Computed values

Task: estimate the DFT (LDA) result for Zr2As (I4/mmm, no. 139) (under uniaxial strain of +1% in the [001] direction).
Answer: density of electronic states g(E) within roughly 0.2 eV on either side of the Fermi level 0.619 states/eV per atom